Calculated properties

Q: What does HISS give for oxygen vacancy (V_O) close to the interface between amorphous SiO₂ and amorphous InGaZnO₄ (model 2) (3.4 Å into the amorphous InGaZnO4 from interface 2, total charge 0, reaction: the O vacancy + H2 → 2 H on its cations) (remark: one path at one site in one model; not checked against measurements)?
A: The forward barrier is 0.53 eV, the reverse barrier is 0.92 eV and the reaction energy (final less initial state) is -0.39 eV.

Q: What does RPBE give for a N3≡Ga• dangling bond near the Al₂O₃/Al₀.₂₅Ga₀.₇₅N(0001) interface (0.9 Å into the Al0.25Ga0.75N from interface 1, the Ga face, (0001), of Al0.25Ga0.75N against Al2O3, total charge 0, reaction: Ga• + H2 → Ga-H + H) (remark: one path at one site in one model; not checked against measurements)?
A: The forward barrier is 0.69 eV, the reverse barrier is 0.03 eV and the reaction energy (final less initial state) is 0.66 eV.

Task: estimate the HISS result for an O dangling bond (backed by one Hf) near the interface of amorphous HfO₂ on monolayer WSe₂ (1.2 Å into the amorphous HfO2 from interface 1, total charge 0, reaction: O-H + H′2 → O-H′ + HH′) (remark: one path at one site in one model; more than one step, with one saddle converged; not checked against measurements).
Answer: forward barrier 0.81 eV and reverse barrier 0.81 eV

Q: What does RPBE give for a C dangling bond (backed by three Si) near the interface of SiO2 on the polar faces of 4H-SiC (0.8 Å into the 4H-SiC from interface 2, the C face, (000-1), of 4H-SiC against SiO2, total charge 0, reaction: C• + H2 → C-H + H) (remark: one path at one site in one model; the H2 is bound to the site; the released atom ends up bonded, not free; the start is hardly a minimum; no saddle lies above both ends; the same calculation in HSE06 missed its lab check)?
A: The forward barrier is 0.00 eV.

Task: estimate the RPBE result for a Si dangling bond (backed by two Si and one O) near the interface of Al-doped HfO2/SiO2 on Si(001) (0.5 Å into the Si from interface 1, the upper (001) face of Si against SiO2, total charge 0, reaction: Si• + H2 → Si-H + H) (remark: one path at one site in one model; the same calculation in HSE06 missed its lab check).
Answer: forward barrier 1.05 eV

Q: What does HISS give for an N dangling bond (backed by three Ga) near the interface of Si3N4 on the polar faces of GaN (0.8 Å into the GaN from interface 2, the N face, (000-1), of GaN against Si3N4, total charge 0, reaction: N-H → bare N + H on a nearby anion) (remark: one path at one site in one model; not checked against measurements)?
A: The forward barrier is 1.00 eV, the reverse barrier is 0.85 eV and the reaction energy (final less initial state) is 0.15 eV.

Q: What does hybrid DFT (HSE06) give for oxygen vacancy (V_O) in the vicinity of the Si₄O₅N₂/Si(001) interface (0.3 Å into the amorphous Si4O5N2 from interface 1, total charge 0, reaction: Si-Si + H2 → Si-H + H-Si) (remark: one path at one site in one model; not checked against measurements)?
A: The forward barrier is 1.44 eV, the reverse barrier is 2.29 eV and the reaction energy (final less initial state) is -0.86 eV.

Q: What does DFT (r2SCAN) give for an N DB (backed by 2 Si) near the Si(110)/nitrided SiO₂ interface (0.3 Å into the amorphous SiO2 from interface 2, total charge +1, reaction: N-H → bare N + H in a nearby bond) (remark: one path at one site in one model; a carrier stays in the bands, so the reacting atoms have another charge; not checked against measurements)?
A: The forward barrier is 3.03 eV, the reverse barrier is 0.98 eV and the reaction energy (final less initial state) is 2.05 eV.

Task: estimate the hybrid DFT (HSE06) result for a regular O atom near the amorphous Al₂O₃/bixbyite In₂O₃(001) interface (5.2 Å into the amorphous Al2O3 from interface 1, total charge +1, reaction: among the atoms of O-H, a step that breaks Al-O, Al-O and O-H and forms In-O, Al-O, Al-O, Al-O and O-H) (remark: one path at one site in one model; a more direct path may be much lower; not checked against measurements).
Answer: forward barrier 0.79 eV and reverse barrier 1.37 eV

Task: estimate the hybrid DFT (HSE06) result for a Si dangling bond (backed by two Si and one Ge, a model of the Pb1 centre) near the interface of SiO₂/Si₀.₇₅Ge₀.₂₅(001) interface with the Si₀.₇₅Ge₀.₂₅ strained to Si (1.0 Å into the Si0.75Ge0.25 from interface 1, total charge +1, reaction: Si-H + H in a bond of the channel → bare Si + H2) (remark: one path at one site in one model; the H2 is bound to the site; the reactants have a lower arrangement; this method missed its lab check).
Answer: forward barrier 0.68 eV and reaction energy (final less initial state) 0.18 eV

Task: estimate the hybrid DFT (HSE06) result for an N dangling bond bonded to three Ga, close to the interface of SiO₂ on polar Al₀.₂₅Ga₀.₇₅N faces (1.0 Å into the Al0.25Ga0.75N from interface 2, the N face, (000-1), of Al0.25Ga0.75N against SiO2, total charge 0, reaction: N• + H2 → N-H + H) (remark: one path at one site in one model; not checked against measurements).
Answer: forward barrier 0.39 eV, reverse barrier 0.98 eV and reaction energy (final less initial state) -0.59 eV

Q: What does DFT (r2SCAN) give for V_O near the a-Al₂O₃/a-InGa₃Zn₂O₈ interface (4.9 Å into the amorphous InGa3Zn2O8 from interface 1, total charge +2, reaction: H in the O vacancy + H on a nearby anion → the vacancy + H2) (remark: one path at one site in one model; not checked against measurements)?
A: The forward barrier is 0.98 eV, the reverse barrier is 0.14 eV and the reaction energy (final less initial state) is 0.83 eV.

Task: estimate the hybrid DFT (HSE06) result for a regular germanium-germanium bond close to the Ge(001)/nitrided GeO₂ interface (1.1 Å into the Ge from interface 2, total charge 0, reaction: Ge-Ge + H2 → Ge-H + H-Ge) (remark: one path at one site in one model; not checked against measurements).
Answer: forward barrier 2.65 eV, reverse barrier 1.82 eV and reaction energy (final less initial state) 0.83 eV

Q: What does HISS give for near-interface Si dangling bond (back bonds: 2 N, 1 O) in Si₂N₂O on Si(001) (3.5 Å into the amorphous Si2N2O from interface 1, total charge 0, reaction: Si-H + HF → Si-F + H2) (remark: one path at one site in one model; not checked against measurements)?
A: The forward barrier is 1.64 eV.

Q: What does RPBE give for an N(Si)2 dangling-bond defect near the interfaces of Si₃N₄ with the polar faces of Al₀.₂₅Ga₀.₇₅N (1.8 Å into the amorphous Si3N4 from interface 2, the N face, (000-1), of Al0.25Ga0.75N against Si3N4, total charge 0, reaction: among the atoms of N• + H2, a step that breaks N-H and N-H and forms N-Si, N-H and Si-H) (remark: one path at one site in one model; a more direct path may be much lower; not checked against measurements)?
A: The forward barrier is 1.95 eV.

Q: What does DFT (r2SCAN) give for a Si dangling bond (backed by two Si and one O) near the interface of Al2O3 on Si(001) (0.6 Å into the Si from interface 2, the lower (001) face of Si against Al2O3, total charge 0, reaction: Si• + H2O → Si-OH + H) (remark: one path at one site in one model; a route with other bond changes is lower; the released atom ends up bonded, not free; not checked against measurements)?
A: The forward barrier is 1.58 eV.

Q: What does HSE06+D3(BJ) give for a near-interface sulfur vacancy in the hBN/monolayer MoS₂ heterostructure (1.5 Å into the monolayer MoS2 from interface 1, total charge 0, reaction: the S vacancy + H2 → 2 H on its cations) (remark: one path at one site in one model; may include a change elsewhere in the stack; a lower spin state wasn't relaxed; not checked against measurements)?
A: The forward barrier is 0.23 eV and the reverse barrier is 1.10 eV.

Q: What does HISS give for a Ga dangling bond with two As and one O back-bond near the Al₂O₃/cation-terminated In₀.₅Ga₀.₅As(001) interface (0.5 Å into the In0.5Ga0.5As from interface 1, the upper cation-terminated (001) face of In0.5Ga0.5As against Al2O3, total charge +1, reaction: Ga-H + H in a bond of the channel → bare Ga + H2) (remark: one path at one site in one model; the bonds that change differ from those named; the reactants have a lower arrangement; not checked against measurements)?
A: The forward barrier is 0.98 eV.

Q: What does DFT (r2SCAN) give for regular Al–O bond near the interface between amorphous In₃GaZn₂O₈ and amorphous Al₂O₃ on top of it (0.0 Å into the amorphous Al2O3 from interface 1, total charge 0, reaction: among the atoms of Al-O + HF, a step that breaks Zn-O, Zn-O, O-H, O-Al and Al-O and forms Ga-O, Zn-O, Zn-O, Zn-O, O-H and Al-O) (remark: one path at one site in one model; a more direct path may be much lower; may include a change elsewhere in the stack; not checked against measurements)?
A: The forward barrier is 0.60 eV and the reverse barrier is 0.80 eV.

Task: estimate the RPBE result for a Si DB backed by three C atoms near the 4H-SiC(0001)/Al₂O₃ interface (0.8 Å into the 4H-SiC from interface 1, the Si face, (0001), of 4H-SiC against Al2O3, total charge 0, reaction: Si• + H2 → Si-H + H) (remark: one path at one site in one model; the same calculation in HSE06 missed its lab check).
Answer: forward barrier 0.65 eV, reverse barrier 0.10 eV and reaction energy (final less initial state) 0.55 eV

Q: What does DFT (r2SCAN) give for an N vacancy near the interface of SiO₂ on the polar faces of GaN (5.9 Å into the GaN from interface 2, the N face, (000-1), of GaN against SiO2, total charge +2, reaction: H in the N vacancy → the vacancy + H on a nearby anion) (remark: one path at one site in one model; not checked against measurements)?
A: The forward barrier is 2.20 eV, the reverse barrier is 1.29 eV and the reaction energy (final less initial state) is 0.91 eV.

Q: What does HISS give for an O vacancy near the interface of amorphous HfO2 on amorphous SiO2 (5.5 Å into the amorphous HfO2 from interface 1, total charge +1, reaction: H in the O vacancy → the vacancy + H on a nearby anion) (remark: one path at one site in one model; not checked against measurements)?
A: The forward barrier is 3.06 eV.

Task: estimate the HISS result for V_O near the a-Al₂O₃/a-InGaZn₄O₇ interface (6.4 Å into the amorphous InGaZn4O7 from interface 1, total charge +2, reaction: H in the O vacancy + H on a nearby anion → the vacancy + H2) (remark: one path at one site in one model; not checked against measurements).
Answer: forward barrier 1.31 eV

Task: estimate the hybrid DFT (HSE06) result for V_O near the a-HfO₂/a-InGaZn₄O₇ interface (6.6 Å into the amorphous InGaZn4O7 from interface 2, total charge +2, reaction: H in the O vacancy + H on a nearby anion → the vacancy + H2) (remark: one path at one site in one model; not checked against measurements).
Answer: forward barrier 1.76 eV, reverse barrier 0.87 eV and reaction energy (final less initial state) 0.88 eV